crystal; space group; method; V/N [Å³/atom]
Te7Se5; P1; PET-OMat-S+D3(BJ) (machine-learned potential); 29.1